| crystal | symmetry | system | method | spin polarisation near the Fermi level [%] |
|---|---|---|---|---|
| TiNb3S4Se4 | P3m1 | at 3 GPa | r²SCAN+D3(BJ) | -32.52 |